Calculated properties

At the HSE03 level, the (11-20) face of intermetallic Sc2Zr3Zn2 (R3m, No. 160) (9.5 Å thick film) shows a work function Φ of 3.7 eV.
According to vdW-DF2, the (100) surface of LaSc2Ga4 (Immm) (10.2 Å film) has a calculated electronic band gap of 0.0 eV.
According to r²SCAN, the point defect Lu_{Nb} (next to 5 Au and 9 Nb) in intermetallic Nb3Au2 (I4/mmm, No. 139) (1 of 15 replaced) has a unit-cell parameter a of 3.418 Å, a cell length c of 15.40 Å, a mean dopant-site bond length (CN = 14) of 3.099 Å and a lattice volume change on a per-atom basis of 1.668 %.
According to HISS, a neutral Si vacancy (5-fold site) in BaFeSi3 (I4mm) (25-atom cell) has an average DOS within approximately ±0.4 eV of the Fermi level of 0.262 states/eV per atom, a spin polarization near E_F of -13.50 %, a net spin magnetisation per cell of 12.09 μ_B and a maximum spin magnetic moment on a single atom of 2.677 μ_B.
At the GGA-PBEsol level, Cd substituting for Ag in Ag2HgGeSe3Te (Cm) (1 in 8) (remark: doubtful) shows a ΔE_sub of -0.6 eV.
At the HSE level, Sr2AuIn6 (P-3m1) shows an average DOS within approximately ±0.4 eV of the Fermi level of 0.448 states/eV per atom.
At the r²SCAN level, the point defect Bi_{Te} in Cu2CdSiS2Te2 (Fmm2, No. 42) (1 of 8 replaced) shows a unit-cell parameter a of 8.100 Å, a lattice parameter b of 8.304 Å, a cell length c of 11.14 Å, a mean dopant-site bond length (CN = 4) of 2.665 Å and a lattice volume change on a per-atom basis of 0.559 %.
At the r²SCAN level, the point defect Co_{Si} in Ir3Si (iridium silicide) (I4/mcm, No. 140) (1 of 8 replaced) shows an average DOS within approximately ±0.4 eV of the Fermi level of 0.621 states/eV per atom, a spin polarization near E_F of 5.49 %, a net spin magnetisation per cell of 3.333 μ_B and a maximum spin magnetic moment on a single atom of 2.268 μ_B.